Calculated properties

With TASK, we obtain for Zn substituting for Si near the a-SiO₂/a-InGaZnO₄ interface (1.1 Å from interface 1 in a-SiO₂, coordinated by 4 O) (remark: one site in one model; shallow levels aren't counted; includes a wider rearrangement of the stack) a stable charge with the Fermi level at the VBM of amorphous InGaZnO4 of 1 e and a stable charge with the Fermi level at the CBM of amorphous InGaZnO4 of -2 e. With PBEsol ΔSCF on HSE06 geometries, we obtain for an O atom (bonded to 1 Si at 1.61 Å and 1 As at 1.77 Å with an angle of 150°; bonded to the added As; 1.9 Å into the amorphous SiO2 from the interface) at a Si dangling bond (backed by two O and one Si) with As in place of the Si (charge 0; 1.5 Å into the amorphous SiO2 from the interface) in a stack of SiO₂ layer on the (110) surface of silicon (remark: atoms' shifts narrowly missed their lab check; one small model of the interface) a core-level O 1s binding-energy shift (relative to the mean line inside the amorphous SiO2 without the defect) of -1.25 eV, an initial-state part of the O 1s shift (relative to the mean line inside the amorphous SiO2 without the defect) of -0.06 eV and a final-state (screening) part of the O 1s shift (relative to the mean line inside the amorphous SiO2 without the defect) of -1.19 eV. Calculations on a Ga atom (bonded to 5 O at 1.86 to 2.01 Å) in amorphous Ga-Zn-O with Ga:Zn = 1:5 (non-defective cell, melt-quench realization 6) with r2SCAN (remark: such values missed their lab check; a learned potential made the glass) yield a quadrupole coupling C_Q of ⁷¹Ga of 3.8 MHz and a field-gradient asymmetry η of 0.49. Calculations on an N dangling bond + F, backed by two Si, near the interface of Si₃N₄ on polar GaN faces (amorphous Si₃N₄ on GaN(0001) (Ga face), interface no. 1, 5.4 Å from the interface into the Si₃N₄) with r2SCAN (remark: one site in one model; the site was built around H, so may be tight; a lower structure may be missing; a nearby site is lower; a lower state of another sort isn't counted; not checked against measurements) yield a binding energy (positive if bound) relative to a free F atom (charge 0 before and after) of 1.87 eV. With r2SCAN+rVV10, we obtain for the band of the antisymmetric C-H stretch of CH3 bonded to N (2 modes per cell) at the reacting site after the step SiMe3(NMe2) → SiMe3* + NMe2* on clean Al(111) (in-plane cell area of 1.1 nm²) (remark: not checked against measurements; the product may have lower forms) an infrared intensity (per cell, field normal to the surface) of 13 km/mol. Calculations on a N-on-O substitution adjacent to a Na-on-Mg substitution in MgO (charge 0, spin 1, about C2v symmetry, nucleus: O with 6 Mg at 2.09 to 2.15 Å, 2.92 Å from the atom with the most spin, mean of 2 alike) with r2SCAN on HSE06 geometries (remark: in a test radical the isotropic part was over 25% off the all-electron value) yield an isotropic ¹⁷O hyperfine coupling a of -5.50 MHz and an axial ¹⁷O hyperfine coupling b (A∥ = a + 2b) of -5.38 MHz. With RPBE//rev-vdW-DF2, we obtain for the reaction MoO2(acac)2* → MoO2(CH3C(O)CC(CH3)O)(acac)* + H* on Mo(110) precovered with 9.1 NH per nm² (1.75 nm² cell, acac: acetylacetonate) (remark: the layer has a lower arrangement that the search missed; the layer rearranges into a higher form than its reference, and a lower one may exist) an energy of the transition state less that on the clean surface, both relative to the gas of 2.16 eV. Calculations on the reaction Al(CH3)(Cp)* → Al(CH3)* + (Cp)* on Al/Co-terminated CoAl(110) with harmonic transition-state theory on rev-vdW-DF2 (remark: this method missed its lab check on barriers; an adsorbate's ring lies on the surface, and has nearly left its metal) yield a log10 of the forward rate constant in s⁻¹ (200 °C) of 7.6, a log10 of the forward rate constant in s⁻¹ (300 °C) of 8.6 and a log10 of the forward rate constant in s⁻¹ (400 °C) of 9.3.